Computed values

an isolated pair of neutral Hg and Bi atoms, lowest electronic state found, relative to the separate atoms / scalar-relativistic ωB97M-V (remark: not checked against measurements; lacks spin-orbit coupling, which matters here) / interaction energy (2 Å apart): 6.178 eV / interaction energy (2.2 Å apart): 2.611 eV / interaction energy (2.4 Å apart): 1.157 eV / interaction energy (2.6 Å apart): 0.444 eV / interaction energy (2.8 Å apart): 0.104 eV / interaction energy (3 Å apart): -0.030 eV
single gas-phase pair of neutral Li and N atoms, lowest electronic state found, relative to the separate atoms / scalar-relativistic LDA (remark: not checked against measurements) / interaction energy (0.6 Å apart): 33.65 eV / interaction energy (0.7 Å apart): 21.02 eV / interaction energy (0.8 Å apart): 13.75 eV / interaction energy (0.9 Å apart): 9.007 eV / interaction energy (1 Å apart): 5.735 eV / interaction energy (1.1 Å apart): 3.506 eV
single gas-phase pair of neutral Ti and Ir atoms, lowest electronic state found, relative to the separate atoms / scalar-relativistic LDA (remark: not checked against measurements) / interaction energy (0.7 Å apart): 671.8 eV / interaction energy (0.8 Å apart): 380.3 eV / interaction energy (0.9 Å apart): 219.5 eV
single gas-phase pair of neutral I and Au atoms, lowest electronic state found, relative to the separate atoms / scalar-relativistic PBE0 (remark: not checked against measurements) / interaction energy (0.9 Å apart): 549.7 eV / interaction energy (1 Å apart): 347.9 eV / interaction energy (1.1 Å apart): 220.5 eV / interaction energy (1.2 Å apart): 140.2 eV / interaction energy (1.3 Å apart): 89.33 eV / interaction energy (1.4 Å apart): 56.85 eV
an isolated pair of neutral Nb and Rh atoms, lowest electronic state found, relative to the separate atoms / scalar-relativistic CCSD(T) (remark: not checked against measurements; less sure, as one determinant describes the pair poorly) / interaction energy (1.6 Å apart): 2.754 eV / interaction energy (1.8 Å apart): -3.139 eV / interaction energy (2 Å apart): -4.532 eV
single gas-phase pair of neutral Li and Kr atoms, lowest electronic state found, relative to the separate atoms / scalar-relativistic ωB97M-V (remark: not checked against measurements) / interaction energy (0.1 Å apart): 7567.5 eV / interaction energy (0.125 Å apart): 5254.7 eV / interaction energy (0.15 Å apart): 3806.9 eV / interaction energy (0.2 Å apart): 2182.7 eV / interaction energy (0.25 Å apart): 1378.1 eV / interaction energy (0.3 Å apart): 940.7 eV
single gas-phase pair of neutral In and La atoms, lowest electronic state found, relative to the separate atoms / scalar-relativistic MP2 (remark: not checked against measurements) / interaction energy (2.8 Å apart): -1.387 eV
single gas-phase pair of neutral Al and Nb atoms, lowest electronic state found, relative to the separate atoms / scalar-relativistic ωB97M-V (remark: not checked against measurements) / interaction energy (1.1 Å apart): 68.00 eV / interaction energy (1.2 Å apart): 43.99 eV / interaction energy (1.3 Å apart): 28.51 eV / interaction energy (1.4 Å apart): 18.60 eV / interaction energy (1.5 Å apart): 11.98 eV / interaction energy (1.6 Å apart): 7.488 eV
single gas-phase pair of neutral Co and Xe atoms, lowest electronic state found, relative to the separate atoms / scalar-relativistic PBE0 (remark: not checked against measurements) / interaction energy (0.3 Å apart): 8945.9 eV / interaction energy (0.35 Å apart): 6023.7 eV / interaction energy (0.4 Å apart): 4225.3 eV / interaction energy (0.45 Å apart): 3016.6 eV / interaction energy (0.5 Å apart): 2150.8 eV / interaction energy (0.6 Å apart): 1160.8 eV
single gas-phase pair of neutral Li and Cl atoms, lowest electronic state found, relative to the separate atoms / scalar-relativistic LDA (remark: not checked against measurements) / interaction energy (0.6 Å apart): 95.50 eV / interaction energy (0.7 Å apart): 59.83 eV / interaction energy (0.8 Å apart): 40.28 eV / interaction energy (0.9 Å apart): 27.93 eV / interaction energy (1 Å apart): 18.41 eV / interaction energy (1.1 Å apart): 10.95 eV
single gas-phase pair of neutral Zn and Tc atoms, lowest electronic state found, relative to the separate atoms / scalar-relativistic ωB97M-V (remark: not checked against measurements) / interaction energy (1.3 Å apart): 36.12 eV / interaction energy (1.4 Å apart): 23.88 eV / interaction energy (1.5 Å apart): 15.78 eV / interaction energy (1.6 Å apart): 10.18 eV / interaction energy (1.8 Å apart): 4.091 eV / interaction energy (2 Å apart): 1.555 eV
single gas-phase pair of neutral C and Se atoms, lowest electronic state found, relative to the separate atoms / scalar-relativistic Hartree-Fock (remark: not checked against measurements) / interaction energy (0.4 Å apart): 847.5 eV / interaction energy (0.45 Å apart): 606.1 eV / interaction energy (0.5 Å apart): 443.6 eV / interaction energy (0.6 Å apart): 253.7 eV / interaction energy (0.7 Å apart): 155.5 eV / interaction energy (0.8 Å apart): 98.19 eV
single gas-phase pair of neutral Rb and Sb atoms, lowest electronic state found, relative to the separate atoms / scalar-relativistic CCSD(T) (remark: not checked against measurements) / interaction energy (1.5 Å apart): 37.10 eV / interaction energy (1.6 Å apart): 25.94 eV / interaction energy (1.8 Å apart): 12.81 eV / interaction energy (2 Å apart): 6.458 eV / interaction energy (2.2 Å apart): 3.318 eV / interaction energy (2.4 Å apart): 1.740 eV
an isolated pair of neutral Ar and Br atoms, lowest electronic state found, relative to the separate atoms / scalar-relativistic ωB97M-V (remark: not checked against measurements) / interaction energy (3 Å apart): 0.022 eV
single gas-phase pair of neutral H and Cd atoms, lowest electronic state found, relative to the separate atoms / scalar-relativistic CCSD(T) (remark: not checked against measurements) / interaction energy (1.2 Å apart): 2.417 eV / interaction energy (1.3 Å apart): 1.007 eV / interaction energy (1.4 Å apart): 0.135 eV / interaction energy (1.5 Å apart): -0.374 eV
single gas-phase pair of neutral Cr and Fe atoms, lowest electronic state found, relative to the separate atoms / scalar-relativistic MP2 (remark: not checked against measurements; less sure, as one determinant describes the pair poorly; far from CCSD(T), as second order isn't enough) / interaction energy (1.1 Å apart): 22.32 eV / interaction energy (1.2 Å apart): 6.847 eV / interaction energy (1.3 Å apart): -0.048 eV / interaction energy (1.4 Å apart): -1.907 eV / interaction energy (1.5 Å apart): -3.796 eV / interaction energy (1.6 Å apart): -6.433 eV
single gas-phase pair of neutral F and Re atoms, lowest electronic state found, relative to the separate atoms / scalar-relativistic LDA (remark: not checked against measurements) / interaction energy (0.5 Å apart): 978.9 eV / interaction energy (0.6 Å apart): 527.5 eV / interaction energy (0.7 Å apart): 289.1 eV
an isolated pair of neutral B and Ar atoms, lowest electronic state found, relative to the separate atoms / scalar-relativistic Hartree-Fock (remark: not checked against measurements) / interaction energy (2.2 Å apart): 0.907 eV / interaction energy (2.4 Å apart): 0.547 eV / interaction energy (2.6 Å apart): 0.320 eV / interaction energy (2.8 Å apart): 0.183 eV / interaction energy (3 Å apart): 0.102 eV
an isolated pair of neutral Na and Nb atoms, lowest electronic state found, relative to the separate atoms / scalar-relativistic r2SCAN (remark: not checked against measurements) / interaction energy (0.2 Å apart): 8528.9 eV / interaction energy (0.25 Å apart): 5297.7 eV / interaction energy (0.3 Å apart): 3450.7 eV / interaction energy (0.35 Å apart): 2357.6 eV / interaction energy (0.4 Å apart): 1681.8 eV / interaction energy (0.45 Å apart): 1239.0 eV
single gas-phase pair of neutral Cs and Ir atoms, lowest electronic state found, relative to the separate atoms / scalar-relativistic CCSD(T) (remark: not checked against measurements; lacks spin-orbit coupling, which matters here) / interaction energy (1.2 Å apart): 136.3 eV / interaction energy (1.3 Å apart): 86.20 eV / interaction energy (1.4 Å apart): 54.28 eV / interaction energy (1.5 Å apart): 33.72 eV / interaction energy (1.6 Å apart): 20.41 eV / interaction energy (1.8 Å apart): 6.322 eV
an isolated pair of neutral Li and Cd atoms, lowest electronic state found, relative to the separate atoms / scalar-relativistic CCSD(T) (remark: not checked against measurements) / interaction energy (0.35 Å apart): 848.8 eV / interaction energy (0.4 Å apart): 597.4 eV / interaction energy (0.45 Å apart): 432.7 eV / interaction energy (0.5 Å apart): 322.2 eV / interaction energy (0.6 Å apart): 191.6 eV / interaction energy (0.7 Å apart): 120.3 eV
single gas-phase pair of neutral Zn and Cs atoms, lowest electronic state found, relative to the separate atoms / scalar-relativistic Hartree-Fock (remark: not checked against measurements) / interaction energy (3.5 Å apart): 0.318 eV / interaction energy (3.75 Å apart): 0.190 eV
an isolated pair of neutral Cu and Cd atoms, lowest electronic state found, relative to the separate atoms / scalar-relativistic PBE0 (remark: not checked against measurements) / interaction energy (0.3 Å apart): 8708.7 eV / interaction energy (0.35 Å apart): 5846.9 eV / interaction energy (0.4 Å apart): 4068.5 eV / interaction energy (0.45 Å apart): 2935.9 eV / interaction energy (0.5 Å apart): 2111.7 eV / interaction energy (0.6 Å apart): 1109.2 eV
single gas-phase pair of neutral Cr and Nb atoms, lowest electronic state found, relative to the separate atoms / scalar-relativistic PBE0 (remark: not checked against measurements) / interaction energy (2 Å apart): -1.100 eV